crystal & case & theory & remark & result \\
\hline
β-Si3N4(0001) slab with 6.0 NH2 and 6.0 NH surface sites per nm² & reaction N-Zr(C5H5)(NH2)2* + NH3 → N-Zr(NH2)3* + CpH (co-reactant's ligand exchange; following N-H* + ZrCp(NMe2)3 → N-Zr(C5H5)(NMe2)2* + HNMe2 and then N-Zr(C5H5)(NMe2)2* + NH3 → N-Zr(C5H5)(NH2)(NMe2)* + HNMe2 and then N-Zr(C5H5)(NH2)(NMe2)* + NH3 → N-Zr(C5H5)(NH2)2* + HNMe2; the grafted Zr is bonded to one NH of the surface), A_cell = 1.50 nm² & r2SCAN+rVV10 & not checked against measurements & ΔE_ads of the pre-reaction complex (negative when bound) -0.76 eV; ΔE_rxn (separated reactants → separated products) 1.21 eV; energy of reaction ΔEr at the most favourable site studied (reactants and products both separated) 1.09 eV; pre-desorption reaction energy E_rxn (vs. separated reactants) 0.90 eV; energy required to desorb the gaseous product 0.31 eV \\
low-cristobalite SiO2(101) with 4.9 single silanol groups per square nanometre & reaction O-Fe(iPr-amd)* + NH3 → O-Fe(NH2)* + HiPr-amd (co-reactant's ligand exchange; following O-H* + Fe(iPr-amd)2 → O-Fe(iPr-amd)* + HiPr-amd; the grafted Fe is bonded to one O and one OH of the surface; iPr-amd = N,N'-diisopropylacetamidinato), in-plane supercell area 1.63 nm² & HSE06-D3(BJ)//r2SCAN+rVV10 & not checked against measurements & adsorption energy of the reactant before it reacts (negative values mean binding) -0.92 eV; ΔE_rxn from the separated reactants to the separated products 1.19 eV; energy of reaction from isolated reactants to isolated products, at the best site identified 0.80 eV; pre-desorption reaction energy, from separated reactants to adsorbed products -0.27 eV; ΔE_des of the gaseous product 1.46 eV \\
OH-covered wurtzite ZnO(0001) with 5.6 bridging OH groups per nm² & reaction O-H* + In(NMe2)3 → O-In(NMe2)2* + HNMe2 (first ligand exchange), in-plane supercell area 1.08 nm² & rev-vdW-DF2//r2SCAN+rVV10 & not checked against measurements; a more strongly bound state lies off this path; the polar slab has an unscreened field & adsorption energy of the reactant before it reacts (negative values mean binding) -2.57 eV \\
(2×1)-reconstructed Si0.5Ge0.5(100) surface with each dimer atom capped by a single hydrogen atom & reaction Si-H* + SiH2(NEt2)2 → Si-SiH2(NEt2)* + HNEt2 (ligand exchange on a hydrogen-ended surface), in-plane supercell area 1.22 nm² & rev-vdW-DF2//r2SCAN+rVV10 & not checked against measurements; one random arrangement of the alloy & adsorption energy of the reactant before it reacts (negative values mean binding) -0.61 eV; ΔE_rxn from the separated reactants to the separated products 0.01 eV \\
bare InP(111)A-(2×2) & reaction CBr4(g) → CBr3* + Br* (dissociative adsorption; CBr3 goes to the P atom and Br to the In atom) at two bonded surface atoms (bare In and bare P), in-plane supercell area 1.80 nm² & HSE06-D3(BJ)//r2SCAN+rVV10 & not checked against measurements & adsorption energy of the reactant before it reacts (negative values mean binding) -0.73 eV; E_rxn (product vs. separated reactants) -1.52 eV \\
clean (111) surface of silicon in its 2×2 adatom reconstruction & reaction Sb(CH3)3(g) → Sb(CH3)2* + CH3* (dissociative adsorption; Sb(CH3)2 goes to the Si rest atom and CH3 to the Si adatom) at an adatom and the nearest rest atom (bare Si and bare Si), in-plane supercell area 1.54 nm² & HSE06-D3(BJ)//r2SCAN+rVV10 & not checked against measurements; the path was followed in a higher electronic state; the surface has already gained unpaired spins & adsorption energy of the reactant before it reacts (negative values mean binding) -1.49 eV \\
amorphous HfO2 with 6.7 OH per nm² & reaction O-H* + Zr(NMe2)4 → O-Zr(NMe2)3* + HNMe2 (first ligand exchange), 1.19 nm² cell & r2SCAN+rVV10 & not checked against measurements; one patch of a glass that a learned potential made & adsorption energy of the reactant before it reacts (negative values mean binding) -2.20 eV; ΔE_rxn from the separated reactants to the separated products -1.92 eV; energy of reaction from isolated reactants to isolated products, at the best site identified -2.35 eV; pre-desorption reaction energy, from separated reactants to adsorbed products -2.74 eV; ΔE_des of the gaseous product 0.82 eV \\
ZnF2(110) & ligand transfer F* + SiCl(CH3)3 → Cl* + SiF(CH3)3, which hands Cl to a top Zn atom (originally bonded to 5 F), 1.65 nm² cell & RPBE//r2SCAN+rVV10 & not checked against measurements & ΔE_ads before reaction (negative if bound) 0.14 eV; ΔE_rxn (separated reactants → separated products) -0.29 eV; energy of the adsorbed product state with respect to the separated reactants 0.15 eV; energy change on desorption of the gaseous product -0.44 eV; E_rxn for the most stable form of the surface found, isolated reactants to isolated products -0.43 eV \\
bare β-Mo2N(001) & etch step *NH + HF(g) → F (on 1 Mo) + *NH-H (HF splitting its H-F bond; once the site has reacted with 1 HF), 1.44 nm² cell & rev-vdW-DF2//r2SCAN+rVV10 & not checked against measurements; its electronic state is in doubt; r2SCAN+rVV10's magnetism here may be an artefact; the surface is metastable, as it has a lower form & ΔE_ads before reaction (negative if bound) -0.79 eV; product energy with respect to the separated reactants -1.33 eV \\
(2×1)-reconstructed Ge(100) surface with each dimer atom capped by a single F & etch step (*Ge)2(*GeF)GeF + Br2(g) → (*Ge)2GeBrF + *GeBrF (Br2 breaking the Ge-Ge dimer bond), A_cell = 1.28 nm² & rev-vdW-DF2//r2SCAN+rVV10 & not checked against measurements & ΔE_ads prior to reaction (< 0 when bound) -0.29 eV; energy of reaction (infinitely separated reactants to product) -2.64 eV \\
bare In0.5Ga0.5As(110) & etch step *InF + HF(g) → *InF-F + H (on 1 As) (HF splitting its H-F bond; once the site has reacted with 1 HF), 1.46 nm² cell & RPBE//r2SCAN+rVV10 & not checked against measurements; the alloy is an ordered stand-in & ΔE_ads prior to reaction (< 0 when bound) -0.71 eV \\
otherwise clean GaN(10-10), with one In atom in the nearest like top site that isn't bonded to the site & reaction NH3(g) + CH3* → NH2* + CH4(g) (exchange with a surface group; the molecule's H atom bonds to the surface group's C atom, and the rest of the molecule stays on the surface) at a surface Ga atom, a neighbouring N bears H, 1.32 nm² cell & HSE06-D3(BJ)//r2SCAN+rVV10 & not checked against measurements & adsorption energy of the reactant before it reacts (negative values mean binding) -1.64 eV; ΔE_rxn from the separated reactants to the separated products -0.86 eV; pre-desorption reaction energy, from separated reactants to adsorbed products -1.15 eV; ΔE_des of the gaseous product 0.29 eV \\
bare bixbyite Y2O3(111) & ligand transfer O* + CCl4 → O-CCl3* + Cl*, which hands Cl to a top Y atom (originally bonded to 5 O), 1.94 nm² cell & rev-vdW-DF2//r2SCAN+rVV10 & not checked against measurements & ΔE_ads before reaction (negative if bound) -0.86 eV \\
AlN(10-10), with one OH on each top Al and one H on each top N & etch step *NH + HF(g) → F (on 1 Al) + *NH-H (HF splitting its H-F bond), 0.93 nm² cell & HSE06-D3(BJ)//r2SCAN+rVV10 & not checked against measurements; the surface is metastable, as it has a lower form & ΔE_ads before reaction (negative if bound) -0.72 eV; product energy with respect to the separated reactants 0.94 eV \\
hydroxylated (0001) surface of α-Al2O3 with a bridging OH density of 15.3 nm⁻² & reaction (O)2AlEt* + H2O → (O)2Al(OH)* + C2H6 (co-reactant's ligand exchange; following O-H* + AlEt3 → O-AlEt2* + C2H6 and then O-H* + O-AlEt2* → (O)2AlEt* + C2H6; the grafted Al is bonded to two O and one OH of the surface), in-plane supercell area 1.37 nm² & ωB97M-V//r2SCAN+rVV10 & not checked against measurements & adsorption energy of the reactant before it reacts (negative values mean binding) -0.61 eV; ΔE_rxn from the separated reactants to the separated products -1.52 eV; pre-desorption reaction energy, from separated reactants to adsorbed products -1.79 eV; ΔE_des of the gaseous product 0.27 eV \\
hydroxylated anatase TiO2(001), with 4.7 terminal OH per nm² & reaction O-H* + Ti(OMe)4 → O-Ti(OMe)3* + MeOH (first ligand exchange), 1.28 nm² cell & r2SCAN+rVV10 & not checked against measurements & adsorption energy of the reactant before it reacts (negative values mean binding) -2.34 eV; ΔE_rxn from the separated reactants to the separated products -1.13 eV; energy of reaction from isolated reactants to isolated products, at the best site identified -1.49 eV; pre-desorption reaction energy, from separated reactants to adsorbed products -1.56 eV; ΔE_des of the gaseous product 0.43 eV \\